Task: estimate the PBEsol on HSE06 geometries result for a substitutional Y impurity at the Zr site neighboring a vacancy on the O sublattice (Y_Zr–V_O) in HfZrO₄ (HZO) (Pc, monoclinic) (polar orthorhombic phase, Hf and Zr in alternate (001) planes, charge 0, spin 1/2, on the O site with 1 Hf and 2 Zr at a mean 2.11 Å, about C1 symmetry, nucleus: Hf with 6 O at 2.03 to 2.20 Å, with the most spin) (remark: the isotropic part lacks core polarization).
Answer: isotropic ¹⁷⁷Hf hyperfine coupling a 138 MHz and axial ¹⁷⁷Hf hyperfine coupling b (A∥ = a + 2b) 10.3 MHz